Crystal	Space group	Case	Method	Remark	Result
Ga2O3 (amorphous)	-	Ga atom (bonded to 4 O; 2.57 Å from the defect) at interstitial H (charge +1; as a hydroxyl; nearest metals Ga at 2.4 Å, Ga at 2.4 Å, Ga at 2.5 Å, Ga at 2.5 Å and Ga at 2.6 Å)	r2SCAN meta-GGA	not checked against measurements; a learned potential made the glass; without the cell's charged background, about 0.2 eV higher per unit of positive charge; with the core hole its sign may differ	initial-state Ga 1s binding-energy shift (relative to its element's mean in the defect-free film) -0.01 eV; initial-state Ga 1s binding-energy shift (relative to the same atom without the defect) 0.28 eV
ordered AlSb0.125As0.875	F-43m	Nb_Al defect, ordered-alloy host, Wyckoff position 16e, coordinated by 4 As atoms (mean bond length 2.48 Å)	G₀W₀@r²SCAN + r²SCAN relaxation energies	less sure for a partly filled d or f shell; a charge may not be stable; not converged with the cell's size; not checked against measurements	transition level above valence band (+2/+1) 0.22 eV
amorphous mixed oxide of indium, gallium and zinc in the atomic proportions 5:1:6	-	In atom (bonded to 6 O; 2.81 Å from the defect) at interstitial H (charge -1; as H on metal; nearest metals In at 1.8 Å, In at 1.9 Å, In at 2.8 Å, Ga at 3.1 Å and In at 3.5 Å)	HSE06 on r²SCAN geometries	such values missed their lab check, which had only other elements; a learned potential made the glass; usually not the lowest form at this charge; includes a lasting rearrangement of the glass	quadrupole coupling C_Q of ¹¹⁵In -118 MHz
4H-SiC	P63mc	vanadium (V, which isn't a vacancy) on Si's site next to a vacancy of C, 4H polytype, charge +2, spin 1/2, on the hexagonal site of C and the quasi-cubic site of Si, about Cs symmetry, nucleus: C with 3 Si at 1.88 to 1.90 Å and 1 V at 1.93 Å, 1.93 Å from the atom with the most spin, mean of 2 alike	HSE06 hybrid DFT	-	isotropic ¹³C hyperfine coupling a -20.9 MHz; axial ¹³C hyperfine coupling b (A∥ = a + 2b) -2.55 MHz; net spin on the atom (in its Voronoi cell) -0.046 electrons; net s spin on the atom (in its PAW sphere) -0.004 electrons; net p spin on the atom (in its PAW sphere) -0.033 electrons
decomposition of SiCl2F* into SiClF* and Cl* over Si/Ti-terminated TiSi2(131) in the C54 phase (lattice constants ordered a < b < c)	-	-	optB88-vdW//rev-vdW-DF2	not checked against measurements	reaction energy (each species adsorbed separately) -0.75 eV
RuH2(PF3)4* → RuH2(PF3)3* + PF3* on RuAl(100) with Al termination and a C2H5 precoverage of 4.3 per nm²	-	surface cell area 1.61 nm²	harmonic transition-state theory on optB88-vdW//rev-vdW-DF2	the same calculation in rev-vdW-DF2 missed its lab check on clean surfaces' barriers; the barrier may be too high, as the path starts above the reactants' lowest state; may be too fast, as any rise to the separated fragments isn't counted	log10 of the reaction probability per collision from the gas (300 °C, if the layer doesn't block it) -10.8
ordered Hf0.5Zr0.5O2	Pc	La_Zr-Ti_Hf complex, alloy with ordered site occupancies, energetically preferred defect structure taken separately for each charge	HSE06 hybrid DFT	its two charges lie on unlike sites or axes; not checked against measurements	transition level above valence band (-1/-2) 3.91 eV; pressure coefficient of the transition level's height above the valence band (-1/-2) 20 meV/GPa; pressure coefficient of the transition level's depth below the conduction band (-1/-2) -9 meV/GPa
gaseous CoCp(py)	-	name: (cyclopentadienyl)(pyridine)cobalt	binary-encounter-Bethe (BEB) theory on G0W0 levels//ωB97X-D3(BJ)	not checked against measurements	peak total electron-impact ionization cross section 31.9 Å²; electron energy at the peak of the ionization cross section 78 eV